Calculations on the reaction of adsorbed cyclo[CCHCH(O)CH2CH2CH] with adsorbed O to adsorbed cyclo[CCCH2CH2CH(O)CH] and OH on Ru(0001) with rev-vdW-DF2 yield a C-H distance in the transition state (breaking bond) of 1.55 Å, a H-O distance in the transition state (forming bond) of 1.27 Å, a magnitude of the transition state's imaginary frequency (rigid slab) of 1558 cm-1, a net Bader charge on the adsorbate in the transition state of -1.69 e and a zero-point correction to the forward barrier of -0.16 eV.

Calculations on the reaction CH2CCH2* → CH2CCH* + H* on Mo(111) with rev-vdW-DF2 yield a C-H distance in the transition state (breaking bond) of 1.46 Å, a magnitude of the transition state's imaginary frequency (rigid slab) of 815 cm-1, a net Bader charge on the adsorbate in the transition state of -1.54 e and a zero-point correction to the forward barrier of -0.15 eV.